According to transition-state theory on ωB97M-V//r2SCAN+rVV10, the ligand transfer F* + SiCl3(CH3) → Cl* + SiFCl2(CH3), which hands Cl to a top Si atom (originally bonded to 3 O and 1 F) on α-cristobalite SiO2(101) with 4.9 F per nm² (1.63 nm² cell) (remark: r2SCAN+rVV10 missed its lab check on barriers) has a log10 of the rate in s⁻¹ at which a free site reacts over the barrier with the gas at 1 Torr, 150 °C of -19.9, a log10 of the rate in s⁻¹ at which a free site reacts over the barrier with the gas at 1 Torr, 250 °C of -16.0, a log10 of the rate in s⁻¹ at which a free site reacts over the barrier with the gas at 1 Torr, 350 °C of -13.3, a log10 of the surface reaction rate constant in s⁻¹ at 150 °C, from the adsorbed state of -12.8, a log10 of the surface reaction rate constant in s⁻¹ at 250 °C, from the adsorbed state of -8.1 and a log10 of the surface reaction rate constant in s⁻¹ at 350 °C, from the adsorbed state of -5.0.